First-principles data

Er(OH)2Cl (space group P21/m) by PBE => formation energy -2.1 eV per atom
triclinic NiMnV2O6 (space group P1) by r2SCAN+U => formation energy -2.2 eV per atom
monoclinic ordered Cs0.75K0.25O (space group Pm) by r2SCAN => formation energy -1.1 eV per atom
tetragonal KCuZnS2 (space group I-4m2) by r2SCAN => formation energy -0.9 eV per atom
monoclinic PbSnMo2S6 (space group Pc) by r2SCAN => formation energy -0.8 eV per atom
LuUF6 (space group P21/m) by r2SCAN => formation energy -4.2 eV per atom
triclinic Na5Fe3O8 (space group P-1) by r2SCAN+U => formation energy -1.7 eV per atom
Li2PdTe (space group Fm-3m) by r2SCAN+rVV10 => formation energy -0.6 eV per atom